Calculated properties

| crystal | symmetry | case | functional | mean density of states in a window of roughly ±0.2 eV centred on EF [states/eV per atom] |
|---|---|---|---|---|
| AlCuZn2 | P63/mmc | - | r²SCAN | 0.285 |
| Sc2CH2 | P-3m1 | (0001)-plane biaxial strain: +0.5% | LDA (VWN) | 0.152 |